DFT results

r2SCAN meta-GGA predicts that O vacancy with added S near the amorphous SiO2/amorphous InGaZnO4 interface (model 2) (2.3 Å into the a-InGaZnO4 from interface 1) (remark: one site in one model; the glass itself may hold the carrier; includes a wider rearrangement of the stack; the same calculation in HSE06 missed its lab check) has a (+2/0) charge transition level above the VBM of amorphous InGaZnO4 of 0.63 eV. TASK gives an O-vacancy defect with SH added, near the a-Al2O3/a-InGaZnO4 heterointerface (0.2 Å into the a-InGaZnO4 from interface 1) (remark: one site in one model; one charge is only metastable; the glass itself may hold the carrier; the passivant doesn't stay bonded at the defect; the same calculation in HSE06 missed its lab check) a (+4/+3) charge transition level above the VBM of amorphous InGaZnO4 of -0.16 eV. HSE06 hybrid DFT gives an O vacancy with added S near the interface of amorphous HfO2 on amorphous InGaZnO4 (0.8 Å into the amorphous InGaZnO4 from interface 1) (remark: one site in one model; one charge is only metastable; the glass itself may hold the carrier; the passivant doesn't stay bonded at the defect; includes a wider rearrangement of the stack; this method missed its lab check) a (+4/+3) charge transition level above the VBM of amorphous InGaZnO4 of 3.12 eV.